crystal & symmetry & case & theory & E$_{vac}$ − E$_F$ [eV] \\
\hline
L10 VPt & - & (100) slab, half a plane of Pt termination above V & r2SCAN & 4.39 \\
Ta$_6$Fe$_7$ μ phase & - & (10-11) slab, half a plane of Ta termination above Ta and Fe & r2SCAN & 4.10 \\
ZrRu6P4 & P-6m2 & (20-21) surface, ending in P over Ru & r2SCAN & 4.58 \\
Ca$_5$Zn$_3$ & I4/mcm, #140 & (110) slab, Zn termination above Ca$_4$Zn$_2$ & r2SCAN & 3.32 \\